When K2ReF7 (C2/c) is calculated with r2SCAN shifted to the HSE06 gap, the RI at 589 nm (along a) is 1.51, the refractive index nb at 589 nm is 1.55 and the refractive index n for 589 nm light polarised normal to (001) is 1.55.